DFT results

Formula, Space group, Method, E_vac − E_VBM [eV]
InO2H(110) surface, Pmn2_1, r2SCAN+rVV10, 6.79